Calculated properties

Compound; Case; Method; Remark; Net s spin on the atom (in its PAW sphere) [electrons]; Net p spin on the atom (in its PAW sphere) [electrons]
InGaZnO4 in the amorphous phase; "O atom (neighbours Zn at 1.90 Å (which has 3 O), In at 2.08 Å (5 O), In at 2.12 Å (6 O); 2.55 Å from the defect) at interstitial H (charge 0; as H on metal; nearest metals Zn at 1.7 Å, Zn at 2.0 Å, Ga at 2.7 Å, Zn at 2.9 Å and In at 3.2 Å)"; LAK on r²SCAN geometries; "a learned potential made the glass; this form is never the stable one in HSE06"; 0.003; 0.102